First-principles data

compound & system & functional & remark & result \\
\hline
silicon nitride (Si$_{3}$N$_{4}$) & N knock-on, one simulation in a 182-atom β-Si$_{3}$N$_{4}$ cell at 0 K, 20.6 eV transferred to an atom outside the threefold axes with 3 bonds to Si, momentum directed along [-0.17 0.03 0.14 1], 56° from the direction of a bonded neighbour, Si atom at forward distance 1.0 Å and lateral offset 1.4 Å & HSE06 on r2SCAN geometries & not checked against measurements & trajectory's peak potential energy above that of the defect-free crystal 16.45 eV \\
a-InGaZnO (In:Ga:Zn = 3:1:2) & Zn atom (bonded to 4 O; 3.41 Å from the defect) at an O vacancy holding two H (charge +2; as one H on metal and a hydroxyl; the missing O was bonded to 2 In and 1 Ga; nearest metals In at 2.1 Å, In at 2.4 Å, Ga at 2.4 Å, Ga at 3.2 Å and Zn at 3.5 Å) & LAK on r2SCAN geometries & such values missed their lab check; a learned potential made the glass & ⁶⁷Zn NMR quadrupolar coupling parameter C_Q 27.6 MHz \\
gaseous B(NH2) & name: amidoboron & binary-encounter-Bethe (BEB) theory on Hartree-Fock orbitals with an ωB97M-V threshold & not checked against measurements & total electron-impact ionization cross section at 10 eV 0.168 Å²; total electron-impact ionization cross section at 12 eV 0.558 Å²; total electron-impact ionization cross section at 15 eV 1.19 Å²; total electron-impact ionization cross section at 20 eV 2.08 Å²; total electron-impact ionization cross section at 30 eV 3.43 Å²; total electron-impact ionization cross section at 50 eV 4.45 Å² \\
amorphous Al$_{2}$O$_{3}$ film surface with an areal OH density of 7.2/nm² & reaction O-H* + MoCl5 → O-MoCl4* + HCl at a full inhibitor layer of hexanethiol (bound by HexSH + OH* → C6H13S* + H2O; 4.5 per nm²), less one molecule per cell,, A = 1.11 nm² per cell & r2SCAN+rVV10 & one patch of a glass that a learned potential made; the slab has a lower form & H–Cl distance between the reacting atoms in the transition state 1.49 Å; Mo–O distance between the reacting atoms in the transition state 1.91 Å; O–H distance between the reacting atoms in the transition state 1.29 Å; Mo–Cl distance between the reacting atoms in the transition state 2.66 Å \\